amorphous phase of InGaZnO4 (3 K/ps quench), In atom (bonded to 6 O; 3.92 Å from the defect) (the lower in coupling of 2 such) at an O vacancy holding one H (charge +1; as H on metal; the missing O was bonded to 2 In and 1 Ga; nearest metals Ga at 1.8 Å, In at 2.0 Å, In at 2.4 Å, Zn at 3.2 Å and Zn at 3.3 Å); LAK on r2SCAN geometries (remark: such values missed their lab check, which had only other elements; a learned potential made the glass); nuclear quadrupole interaction constant C_Q(¹¹⁵In): -208 MHz